Computed values

formula, symmetry, case, theory, remark, substitution energy E_sub [eV]
Cu2HfS2Se, P-1, "As substituting for Se (As_Se), substitution level 1/4", PET-OMAD-S (machine-learned potential), -, 1.09
alpha-gallium oxide, -, "H substituting for O (H_O), substitution level 1/24", r2SCAN+rVV10, -, 6.18
Mg3Pb5S7Se, Cm, "Te substituting for S (Te_S) (site 7 of 7), substitution level 1/21", r2SCAN+rVV10, -, 1.09
C14 HfFe2, P63/mmc, "Ti substituting for Hf, 1 in 12", r²SCAN, doubtful: it includes the strain energy of another functional's geometry, 0.14
Cd3Zn2S3Te2, Cm, "Al substituting for Cd (Al_Cd) (site 2 of 3), substitution level 1/9", HSE, doubtful: it includes the strain energy of another functional's geometry, 0.90
ScHfP2, I41/amd, "Y substituting for Hf, 1 in 8", MS-PBEl, doubtful: it includes the strain energy of another functional's geometry, -0.83
SnGe2As4, P-42m, "Pb substituting for Sn (Pb_Sn), substitution level 1/4", GGA-PBEsol, -, 0.62
WGe2 (tungsten digermanide), I4/mmm, "Li substituting for Ge (Li_Ge), substitution level 1/18", PET-OMat-S (machine-learned potential), -, 0.14
Ru2RhAl3, P4/mmm, "Ag substituting for Rh, 1 in 4", r2SCAN+rVV10, -, 1.74
Y2ZnAl, Fm-3m, "Ag substituting for Zn (Ag_Zn), substitution level 1/8", PET-OMat-S (machine-learned potential), -, 0.16
Ni5Al, Cmmm, "Ga substituting for Al (Ga_Al), substitution level 1/6", PET-OMat-S (machine-learned potential), -, 0.61
beta-indium monoselenide, P63/mmc, "Al substituting for Se (Al_Se), substitution level 1/16", r2SCAN+rVV10, -, 3.66
GeSi12C3, Cm, "Al substituting for C (Al_C) (site 1 of 3), substitution level 1/6", PET-OMAD-S (machine-learned potential), -, 0.38
Zr3Cu4Ge2, P31m, "Li substituting for Cu (9-fold site), 1 in 12", r²SCAN, -, 0.73
SnSb2Te4, R-3m, "Pd substituting for Sb (Pd_Sb), substitution level 1/8", r2SCAN+rVV10, -, 0.39
MnGaGe, P4/nmm, "As substituting for Ge (As_Ge), substitution level 1/8", GGA-PBEsol, -, 0.10
SrLaAg10, Pmmm, "Zn substituting for Ag (Zn_Ag) (site 2 of 5), substitution level 1/20", HSE, -, -0.14
As2Se3 (arsenic triselenide), C2/m, "Cu substituting for As (Cu_As) (6-fold site), substitution level 1/12", r2SCAN+rVV10, -, 0.70
Ba3Zr2TaO9, P-3m1, "Hf substituting for Zr (Hf_Zr), substitution level 1/4", r²SCAN, doubtful, -0.16
wurtzite-stannite Cu2CdSiS4, -, "Ca substituting for Cu (Ca_Cu), substitution level 1/8", r²SCAN, -, -1.16
MgZr6N, P-1, "Hf substituting for Zr (Hf_Zr) (14-fold site), substitution level 1/18", r²SCAN, -, 0.11
Co5B2P, Fmmm, "Ru substituting for Co (Ru_Co) (4-fold site), substitution level 1/20", SevenNet-0 (machine-learned potential), -, 0.84
ZrCo3B2, P6/mmm, "Ga substituting for B (Ga_B), substitution level 1/12", r2SCAN+SOC, -, 0.94
YGa2Sb, P4/mmm, "Ge substituting for Sb (Ge_Sb), substitution level 1/8", HSE, -, 0.26
BaCaZnS3, Cmcm, "Cd substituting for Zn, 1 in 6", PET-OMat-S (machine-learned potential), -, 0.55
Y4C5, Pbam, "P substituting for C (site 1 of 3), 1 in 20", HSE, doubtful: it includes the strain energy of another functional's geometry, -2.01
Zn3Ga5, R-3m, "Cd substituting for Zn (Cd_Zn), substitution level 1/12", HSE, doubtful: it includes the strain energy of another functional's geometry, 0.16
MgCd2Hg4Te7, P1, "Ag substituting for Hg (Ag_Hg) (site 2 of 4), substitution level 1/8", GGA-PBEsol, -, 0.56
Ag3BiSe4, C2/m, "Sb substituting for Se (next to 4 Ag and 2 Bi), 1 in 16", PET-MAD-S 1.6 (machine-learned potential), -, 0.63
Mg5Pd2Cu, Pbam, "Ca substituting for Mg (Ca_Mg) (13-fold site), substitution level 1/20", GGA-PBEsol, -, 0.43
chalcopyrite copper aluminum diselenide, I-42d, "Br substituting for Se (Br_Se), substitution level 1/16", HSE, doubtful: it includes the strain energy of another functional's geometry, 2.42
La2Si2O7, P1, "Cl substituting for O (site 11 of 14), 1 in 28", GGA-PBEsol, -, 5.60